DFT results

adsorbate-free Si(100) with tilted dimers in a p(2×2) arrangement, band of the antisymmetric deformation of CH3 bonded to C (mixed with the antisymmetric deformation of CH3 bonded to N; scissor of CH2 bonded to C and N; 8 modes per cell) at the reacting site after the step Hf(NEtMe)4 → Hf(NEtMe)3* + NEtMe*, 1.2 nm² cell | GGA-PBEsol (remark: the product may have lower forms) | intensity-weighted ⟨ν̃_harm⟩: 1415 1/cm